Computed values

- 8H-zinc monosulfide, at a pressure of 4 GPa: HSE06@PBE computed electronic band gap 3.67 eV; vs experiment: ZnS (8H, P63mc) at ambient pressure: band gap = 3.83 eV
- ordered W<sub>0.5</sub>Mo<sub>0.5</sub>STe, 2D sheet, biaxially strained in plane by +1%: HSE06@PBE computed electronic band gap 1.54 eV
- AlGaInP<sub>3</sub> (P3m1), fixed InGaAlAs<sub>3</sub> cell: HSE06 computed electronic band gap 1.47 eV
- Rb2LiSbI6 (Fm-3m, #225): LDA computed electronic band gap 1.52 eV
- ordered Sn<sub>0.125</sub>Si<sub>0.875</sub> (P-43m), ε<sub>biax</sub> = +0.5% in the (001) plane: HSE06 computed electronic band gap 0.74 eV
- Ti3MoAl8 (Imm2), -2% uniaxial strain along [100]: PBEsol computed electronic band gap 0.00 eV
- K2BaGeO4 (I-4), at 12 GPa: HSE06@PBE computed electronic band gap 5.33 eV
- AgBiO2 (C2/m): LDA computed electronic band gap 1.00 eV
- ordered LiTa<sub>0.5</sub>Nb<sub>0.5</sub>O<sub>3</sub> (R-3), uniaxially strained by +1.5% along [0001], zero transverse strain: HSE06@PBE computed electronic band gap 4.65 eV
- Li<sub>2</sub>AlBZrO<sub>6</sub> (R3m): PBE computed electronic band gap 3.09 eV
- Cu<sub>5</sub>In<sub>3</sub>O<sub>4</sub> (Pm), at a pressure of 1.5 GPa: HSE06 (remark: doubtful: the step to a band edge, which was taken from another method's bands, may not hold here) computed electronic band gap 0.60 eV
- Ge3S5Se (P3m1), on the lattice of Sn3S5Se: HSE06 (remark: doubtful: the step to a band edge, which was taken from another method's bands, may not hold here) computed electronic band gap 0.91 eV
- defect chalcopyrite HgAl2Se4 (I-4), +3% biaxial strain in the (110) plane, other dimensions held: HSE06@PBE computed electronic band gap 2.20 eV
- Sc<sub>2</sub>MgGeO<sub>6</sub> (P2<sub>1</sub>/c): HSE06 computed electronic band gap 6.31 eV
- SbVSe4, sheet, +1.6% uniaxial strain in its plane, at right angles to a shortest lattice vector: HSEsol computed electronic band gap 0.00 eV
- ordered ZnS<sub>0.5</sub>Se<sub>0.5</sub> (P3m1): GW (G0W0 from PBEsol) computed electronic band gap 2.61 eV